Calculated properties

compound  case  functional  remark  result
amorphous HfO2 with 6.7 OH per nm²  surface O atom (bonded to H and Hf, and to Mo of the adsorbate; 0.1 Å below the adsorbate-free surface's top heavy atom) beside intact adsorbed MoO2Cl2, coverage 0.84 per nm²  PBEsol ΔSCF on r2SCAN+rVV10 geometries  its lab check passed, but had no case like this; one small patch, and a learned potential made the glass  oxygen 1s ionisation energy referred to the adsorbate-free surface's vacuum level after calibration against a single measured line 536.16 eV; O 1s BE shift from the substrate signal 1.65 eV
bare amorphous InGaZnO4  surface O atom (bonded to Ga, and to C of the adsorbate; 0.2 Å above the adsorbate-free surface's top heavy atom) beside intact adsorbed CO, coverage 0.86 per nm²  HSE06 ΔSCF on r2SCAN+rVV10 geometries  its lab check passed, but had no case like this; one small patch, and a learned potential made the glass; a bond of the surface opens  oxygen 1s ionisation energy referred to the adsorbate-free surface's vacuum level after calibration against a single measured line 537.12 eV; O 1s BE shift from the substrate signal 1.07 eV
amorphous Al2O3 surface at a coverage of 7.2 OH per nm²  surface O atom (bonded to H and 2 Al, and to Ti of the adsorbate; donating an H bond to O; 1.4 Å below the adsorbate-free surface's top heavy atom) beside intact adsorbed TiF4, surface coverage 0.90 nm⁻²  r2SCAN ΔSCF on r2SCAN+rVV10 geometries  its lab check passed, but had no case like this; one small patch, and a learned potential made the glass; the surface is metastable, as it has a lower form; partly dissociated, with a bond stretched by over 18%; a bond of the surface opens  oxygen 1s ionisation energy referred to the adsorbate-free surface's vacuum level after calibration against a single measured line 537.20 eV; O 1s BE shift from the substrate signal 1.17 eV; initial-state term of ΔEB(O 1s) relative to the substrate line 0.66 eV; final-state component of the O 1s CLS (referenced to the substrate line) 0.51 eV
metal-insulator-metal stack (amorphous ZrO2, TiN(001) electrodes, O excess of 5.2 atoms/nm²)  added O atom (bonded to 2 Ti at 1.86 to 2.08 Å and 1 Zr at 1.99 Å; 1.7 Å into the amorphous ZrO2 from the electrode's outer plane) at interstitial O (1.7 Å into the amorphous ZrO2 from the electrode's outer plane) in a stack  LAK ΔSCF on r2SCAN geometries  atoms' shifts narrowly missed their lab check; one small model of the interface; includes a wider rearrangement of the stack; atoms move off their sites; the oxide's binding energies are probably too high  O 1s core-level binding energy referenced to EF and calibrated against one experimental peak 529.57 eV
α-cristobalite SiO2(101) with 4.9 Q³ silanols/nm²  O atom (in Cl3H3HfO4Ta; bonded to Ta and Hf; accepting an H bond from O) of the adsorbed product of the step Ta-O-H* + HfCl4 → Ta-O-HfCl3* + HCl (earlier: TaCl5 binds at O-H and loses Cl as HCl, then H2O replaces the grafted group's Cl with OH, releasing HCl (four times)), surface coverage 0.61 nm⁻²  r2SCAN ΔSCF on r2SCAN+rVV10 geometries  its lab check passed, but had no case like this; the product may have lower forms  oxygen 1s ionisation energy referred to the adsorbate-free surface's vacuum level after calibration against a single measured line 536.43 eV; O 1s BE shift from the substrate signal -1.55 eV; initial-state term of ΔEB(O 1s) relative to the substrate line -0.35 eV; final-state component of the O 1s CLS (referenced to the substrate line) -1.20 eV
silicon (100) surface (2×1) whose dimers each carry one hydrogen atom and one OH group, with all the groups on the same side of the row  surface O atom (bonded to H and Si, and to Mg of the adsorbate; donating an H bond to O; level with the adsorbate-free surface's top heavy atom) beside intact adsorbed MgCp2, surface coverage 0.85 nm⁻²  PBEsol ΔSCF on r2SCAN+rVV10 geometries  its lab check passed, but had no case like this  oxygen 1s ionisation energy referred to the adsorbate-free surface's vacuum level after calibration against a single measured line 536.64 eV
hydroxylated (001) surface of anatase TiO2 with 4.7 terminal OH groups per nm²  O atom (in C9H21O6Ti; bonded to H and O; donating an H bond to O) of the adsorbed product of the step O-Ti(OiPr)3* + O3 → O-Ti(OiPr)2(OCMe2-OOOH)* (earlier: Ti(OiPr)4 binds at O-H and loses OiPr as iPrOH), surface coverage 0.78 nm⁻²  PBEsol ΔSCF on r2SCAN+rVV10 geometries  its lab check passed, but had no case like this; the real surface's full reconstruction is left out; the product may have lower forms; less sure, as electrons probably drifted into a level that the hole pulls down  oxygen 1s ionisation energy referred to the adsorbate-free surface's vacuum level after calibration against a single measured line 539.12 eV; O 1s BE shift from the substrate signal 3.44 eV